First-principles data

Y3InO6 in Ia-3
functional: r2SCAN
average electron effective mass: 0.39 mₑ

Na3ScCl6 in P21/c
functional: HSE06
calculated minimum direct band gap: 5.65 eV

Cl2I2Ta in Immm, no. 71
functional: r2SCAN with independent particles and optB86b-vdW's gap
independent-particle electronic dielectric constant: 6.79
variation of the optical absorption onset with polarisation: 0.17 eV

wurtzite BeS
functional: r2SCAN
static ε_r: 7.0

beta-CrHgO4
functional: r2SCAN+rVV10
net magnetic moment μ: 0.00 Bohr magnetons per atom

KReO4 in C2/m
functional: r2SCAN
static ε_r: 6.2

CoH5Na2 in P4/mmm, no. 123
functional: r2SCAN with independent particles and r2SCAN's gap
independent-particle electronic dielectric constant: 3.70
variation of the optical absorption onset with polarisation: 2.38 eV

BaClHS in C2/m, no. 12
functional: rev-vdW-DF2
net magnetic moment μ: 0.00 Bohr magnetons per atom